First-principles data

Within PBEsol, Ca4WSnO8 [P4/mmm, No. 123] is found to have a calculated band gap of 0.00 eV.

Within r²SCAN, Pb2Hf2ZrO8 [C2/m] (at 20 GPa) is found to have a lattice constant a of 11.16 Å, a lattice constant b of 6.227 Å, a lattice constant c of 5.420 Å, a density of 9.333 g/cm³, a mean distance to the nearest neighbour of 2.069 Å and a shortest distance from O to its first shell of neighbours of 1.995 Å.